compound & symmetry & functional & remark & result \\
\hline
TaCdI4 & C2/m & vdW-DF-C09 & doubtful: the cells may be in different spin or electronic states, so their differences needn't come from the stated change & volume 33 Å^3/atom \\
Pd$_5$Co$_2$Sn & I4/mmm & HSE & - & volume 15 Å^3/atom \\
BaNiTe$_2$O$_8$ & R-3 & LDA & - & ΔE$_f$ -1.5 eV/atom \\
Hg$_2$PbSiP$_4$ & I-4 & PET-OMAD-S+D3(BJ) (machine-learned potential) & - & volume 23 Å^3/atom \\
Zr$_6$AgSn & Pm-3 & LDA & - & electronic DOS in a window of about ±0.2 eV centered on the Fermi energy 0.717 states/eV per atom \\
Zn2Si2P3Sb & C2 & PET-OMat-S (machine-learned potential) & - & frequency of the lowest Γ-point optical mode (negative values denote imaginary frequencies) 84.67 cm-1 \\
Sr$_2$CoPt$_3$Si$_4$ & P-4m2 & GGA-PBEsol & - & theoretical band gap E$_g$ 0.0 eV \\
epsilon-tellurium tetraiodide & - & rev-vdW-DF2 & - & effective mass of electrons 1.05 mₑ \\